Computed values

With PBE+D4, we obtain for a neutral V_{S} center (site 1 of 6) in monoclinic InSb3S6 [Cm] (30-atom supercell, referenced to the pure elements) a formation energy of 1.53 eV.
Calculations on orthorhombic KTiO3 [Pmm2] with PBE yield a density of states within about 0.4 eV of the Fermi level of 0.523 states/eV per atom.